When monoclinic TaMoAs$_4$ (P2/m, monoclinic) is calculated with mBEEF (remark: doubtful: it includes the strain energy of another functional's geometry), the formation energy is -0.4 eV per atom.
We ran vdW-DF2 on Cd substituting for In (next to 1 Cl and 5 I) in In4ClI3 (Cmmm) (1 in 16) and found that its total magnetic moment per cell is 0.951 Bohr magnetons and its max. atomic spin moment m$_s$ is 0.258 Bohr magnetons.
When hexagonal LaIr$_2$Al$_3$ (P6/mmm, hexagonal) is calculated with r²SCAN, the N(E) within ~0.4 eV of E$_F$ is 0.534 states/eV per atom.
When a neutral O monovacancy (1-fold site) in β-cobalt sulphate (cell size N$_{atoms}$ = 48) is calculated with revPBE0 (remark: not the ground state), the calculated widest band gap in the vicinity of the Fermi level is 4.948 eV, the calculated energy of the lowest unoccupied state relative to the highest occupied state is 4.948 eV, the total magnetic moment per cell is 24 Bohr magnetons and the max. atomic spin moment m$_s$ is 2.704 Bohr magnetons.
We ran PET-OMAD-S (machine-learned potential) on hexagonal LaPt$_2$Ga (P6$_3$/mmc, hexagonal) and found that its softest optical mode frequency at q = 0 (negative if unstable) is 38.03 cm-1.
We ran LDA on a (0001)-oriented surface of hexagonal CrCo$_3$ (P6$_3$/mmc, hexagonal) (7.8 Å thick) (remark: doubtful) and found that its work function Φ is 5.4 eV.
We ran r²SCAN on a neutral Mg monovacancy in tetragonal Mg$_2$Zr$_2$Ti (I4/mmm, tetragonal) (cell size N$_{atoms}$ = 65) and found that its mean radial displacement of the defect's first coordination shell (positive outward) is -0.037 angstrom and its maximum displacement of a host atom from its unrelaxed position is 0.167 angstrom.
When monoclinic BaSr$_5$O$_6$ (C2/m, monoclinic) is calculated with GGA-PBEsol, the G$_{VRH}$ is 54.56 GPa, the Young's modulus (Voigt–Reuss–Hill average) is 136.4 GPa, the ν (Hill average) is 0.250, the longitudinal wave velocity of the polycrystalline aggregate is 5.552 km/s and the shear sound speed (polycrystalline) is 3.205 km/s.
When Ba2Ga6SiGe (Amm2) is calculated with AM05 (remark: doubtful: it includes the strain energy of another functional's geometry), the formation energy is -0.5 eV per atom.
When neutral H at an interstitial site in monoclinic BaTiF$_5$ (C2/c, monoclinic) (vs. pure elements, 42 atoms/cell) is calculated with r2SCAN+D3(BJ), the ΔE$_f$ is 1.0 eV.
We ran rev-vdW-DF2 on Se-site As (site 3 of 5) in trigonal HfZr$_2$SSe$_5$ (P3m1, trigonal) (site fraction 1/20) (remark: doubtful) and found that its total magnetic moment per cell is 0.324 Bohr magnetons and its max. atomic spin moment m$_s$ is 0.040 Bohr magnetons.
When a neutral O monovacancy (site 2 of 2) in rhombohedral BaMoO$_3$ (R$\bar{3}$m, rhombohedral) (cell size N$_{atoms}$ = 30) is calculated with GGA-PBEsol, the N(E) within ~0.4 eV of E$_F$ is 0.352 states/eV per atom and the max. atomic spin moment m$_s$ is 0.000 Bohr magnetons.
When Te-site I (site 2 of 2) in orthorhombic Sc$_4$GeTe$_3$ (Cmmm, orthorhombic) (site fraction 1/12) is calculated with r²SCAN, the N(E) within ~0.4 eV of E$_F$ is 0.516 states/eV per atom.
We ran r2SCAN+rVV10 on a neutral Cu monovacancy in monoclinic Sc$_3$Cu$_4$Si$_4$ (C2/m, monoclinic) (cell size N$_{atoms}$ = 33) and found that its N(E) within ~0.4 eV of E$_F$ is 0.286 states/eV per atom.
When tetragonal Li$_2$InSbSe$_4$ (I$\bar{4}$m2, tetragonal) is calculated with MACE-MPA-0 (machine-learned potential) (remark: doubtful: the cell and its end members may not have kept one structure), the ΔH$_{mix}$ relative to LiInSe$_2$ (I41/amd) and LiSbSe$_2$ (I41/amd) is -2.237 meV/atom.
When Fe-site Co in tetragonal Sc$_2$FeS$_4$ (I4$_1$/amd, tetragonal) (site fraction 1/4) is calculated with GGA-PBEsol, the N(E) within ~0.4 eV of E$_F$ is 0.492 states/eV per atom, the spin polarization near the Fermi level is -93.56 %, the total magnetic moment per cell is 15.01 Bohr magnetons and the max. atomic spin moment m$_s$ is 3.205 Bohr magnetons.
We ran HSE on O-site N (2-fold site) in monoclinic IrCu$_2$O$_5$ (C2/c, monoclinic) (site fraction 1/30) (remark: doubtful: it includes the strain energy of another functional's geometry) and found that its substitution energy is 2.7 eV.
When a neutral In-on-Al antisite (next to 4 As) in In2Al3PAs4 (I-4m2) (30-atom cell, from the pure elements) is calculated with GGA-PBEsol, the ΔE$_f$ is 0.5 eV.
We ran r²SCAN on tetragonal BaSrMg$_2$Si$_2$ (P4mm, tetragonal) and found that its lattice constant a is 4.592 angstrom and its c is 7.718 angstrom.
When Sc-site Zr (11-fold site) in trigonal Sc$_6$RuP$_2$ (P31m, trigonal) (site fraction 1/18) is calculated with r2SCAN+SOC, the N(E) within ~0.4 eV of E$_F$ is 0.856 states/eV per atom.
When a neutral Ru monovacancy in hexagonal YRuP (P$\bar{6}$2m, hexagonal) (cell size N$_{atoms}$ = 27) is calculated with GGA-PBEsol, the N(E) within ~0.4 eV of E$_F$ is 0.355 states/eV per atom.
We ran GGA-PBEsol on YAu (P21/m) and found that its ρ is 10.30 g cm⁻³, its average nearest-neighbor distance is 2.975 angstrom and its average distance from Au to its 2 nearest neighbors is 2.970 angstrom.
When a neutral Te antisite on the Zn site in orthorhombic CdZnSeTe (I2$_1$2$_1$2$_1$, orthorhombic) (cell size N$_{atoms}$ = 32) is calculated with r²SCAN, the mean radial displacement of the defect's first coordination shell (positive outward) is 0.303 angstrom and the maximum displacement of a host atom from its unrelaxed position is 0.714 angstrom.
We ran LDA on a (100)-oriented surface of monoclinic Cu$_2$In$_2$Sb (C2/m, monoclinic) (4.3 Å thick) (remark: doubtful: it includes the strain energy of another functional's geometry) and found that its specific surface energy is 0.7 J m⁻².